{"compound": "amorphous InGaZnO4", "system": "Zn atom (bonded to 5 O; 3.97 Å from the defect) at interstitial H (charge -1; as a hydroxyl; nearest metals Ga at 2.3 Å, Ga at 2.4 Å, Zn at 2.4 Å, In at 2.6 Å and Zn at 2.7 Å)", "method": "r2SCAN meta-GGA", "remark": "such values missed their lab check; a learned potential made the glass; it may ionize in a larger cell; metals trap two of the electrons, and in HSE06 such forms are almost never as stable as charge +1; includes a lasting rearrangement of the glass; the sign means little, as η is near 1", "⁶⁷Zn quadrupole coupling constant (C_Q) [MHz]": -11.9, "asymmetry parameter η of the electric field gradient tensor": 0.92}